Calculated properties

compound, space group, case, method, remark, ΔEf [eV/atom]
SrZnNF, P4/nmm, -, PET-MAD-S 1.6 (machine-learned potential), -, -1.79
Mn2CoNiSi2, P-3m1, 2/2 SL, PET-OMat-S (machine-learned potential), -, -0.44
InSe, -, two-dimensional crystal, PBE+D3, -, -0.48
GaS, -, sheet, vdW-DF-cx, doubtful: it includes the strain energy of another functional's geometry, -0.69
CoPdBiAs, Pmm2, -, r²SCAN, -, -0.03
Sc2In, P6_3/mmc, -, vdW-DF2, doubtful: it includes the strain energy of another functional's geometry, -0.24
AlGa2P3, P3m1, -, PW91, -, -0.51
ordered ZnS0.5Se0.5, P3m1, -, r²SCAN, -, -0.90
Mn2Al2SiGe, P4mm, 1 + 1 superlattice, SevenNet-0 (machine-learned potential), -, -0.29
CsSnBrCl2 perovskite, P4/mmm, -, PET-MAD-S 1.6 (machine-learned potential), -, -1.59
Li4Cu2GeSb, P-4m2, 1/1 SL, MACE-MPA-0 (machine-learned potential), -, -0.38
YTaSiGe, Pmc2_1, 1/1 SL, r2SCAN+rVV10, doubtful: it includes the strain energy of another functional's geometry, -0.52
SrNaIn2, Fm-3m, -, r²SCAN, -, -0.33
MgCdZn2O4, P3m1, 2 + 2 superlattice, GGA-PBEsol, -, -1.65
La2ScAlO6, P4/mmm, 1/1 SL, GGA-PBE, -, -3.31
PdCoGeSi, Pm, -, GGA-PBEsol, -, -0.45
SnPbZrRuO6, R3m, 2/2 SL, MACE-MPA-0 (machine-learned potential), -, -1.82
Mg3Zn3S4Se2, R3, 1/1 SL, PW91, doubtful: it includes the strain energy of another functional's geometry, -1.11
TaTiCo4Al2, P4/mmm, 2/2 SL, PET-OMat-S (machine-learned potential), -, -0.46
ordered HfSn0.5Si0.5O4, I-4m2, -, revTPSS, doubtful: it includes the strain energy of another functional's geometry, -2.75
PdPtGeSi, Pc, 2 + 2 superlattice, r²SCAN, -, -0.52
Ba2TaSnO6, P4/mmm, 2/2 SL, GGA-PBE, doubtful: it includes the strain energy of another functional's geometry, -2.49
ordered In0.5Ga0.5Sb0.75As0.25, Pm, 2/2 SL, GGA-PBE, -, -0.13
Si3CSn2, Cm, -, MACE-MPA-0 (machine-learned potential), -, 0.23
ordered Hf0.25Zr0.25Ti0.5N, P2/m, 2/2 SL, MACE-MPA-0 (machine-learned potential), -, -1.74
SnSiCS, -, two-dimensional crystal, MACE-MPA-0+D3(BJ) (machine-learned potential), -, 0.27
TaSb2, C2/m, -, DFT-LDA, doubtful: it includes the strain energy of another functional's geometry, -0.21
ScInO3, P6_3/mmc, -, GGA-PBEsol, -, -2.59
ordered ThNBr0.5Cl0.5, P4mm, 1/1 SL, PET-MAD-S 1.6 (machine-learned potential), -, -2.39
ordered Ta0.5Nb0.5O2F, Pmma, 2/2 SL, SevenNet-l3i5 (machine-learned potential), -, -2.76
ordered Sn0.5Ge0.5S1.5Se0.5, P3m1, 1/1 SL, DFT-LDA, doubtful: it includes the strain energy of another functional's geometry, -0.33
TaMoW6, R-3m, 2 + 2 superlattice, GGA-PBE, -, -0.05